- Ti3Ni2RhGa3 (P-62m): DFT-r2SCAN mean Bader basin volume (Ti) 10.3 Å³, mean Bader basin volume (Ni) 16.0 Å³, mean Bader basin volume (Rh) 18.1 Å³, mean Bader basin volume (Ga) 15.0 Å³
- KYbAsS4 (P21/m): r2SCAN+rVV10 mean Bader basin volume (K) 21.4 Å³, mean Bader basin volume (Yb) 16.1 Å³, mean Bader basin volume (As) 14.0 Å³, mean Bader basin volume (S) 30.9 Å³
- NaAgF4 (I4/mcm): DFT-r2SCAN mean Bader basin volume (Na) 8.0 Å³, mean Bader basin volume (Ag) 13.8 Å³, mean Bader basin volume (F) 14.2 Å³
- Hf4MnSb2 (I4/mcm): DFT-r2SCAN mean Bader basin volume (Hf) 16.8 Å³, mean Bader basin volume (Mn) 18.2 Å³, mean Bader basin volume (Sb) 34.9 Å³